First-principles data

| compound | space group | system | method | remark | result |
|---|---|---|---|---|---|
| orthorhombic CuAg2 | Fmmm | - | HSE06 | doubtful: the cells may differ in a second way, such as a distortion that only some of them made, so their differences needn't come from the stated change | average volume per atom 15.9 A^3/atom |
| tetragonal HfCo2Au | P4/mmm | - | PBEsol | - | E_f -0.33 eV atom⁻¹ |
| triclinic Ag4Zn2Si2Se3S5 | P1 | - | rev-vdW-DF2 | doubtful: it includes the strain energy of another functional's geometry | E_f -0.48 eV atom⁻¹ |
| layered LiMoO2 | R-3m | - | WC | - | near-Fermi-level density of states (DOS, window half-width ≈ 0.2 eV) 0.245 states/eV per atom; average v_F 6.520 10⁵ m/s |
| orthorhombic AgCuHfSe3 | Cmcm | - | r²SCAN | - | reciprocal of the direction-averaged inverse hole effective mass 0.441 m_e |
| monoclinic KLiZnTe2 | Cm | - | vdW-DF-C09 | - | theoretical band-gap energy 0.83 eV |
| pyrite-type GeN2 | - | P = 10 GPa | PBEsol | - | lowest optical phonon frequency at Γ (imaginary shown as negative) 224.5 cm⁻¹; average high-frequency dielectric constant 7.049; static refractive index n(0) averaged over directions 2.655; n_e − n_o 0.000 |
| Cs4SiGeS6 | Cm | at 2 GPa | SCAN | - | theoretical band-gap energy 2.94 eV |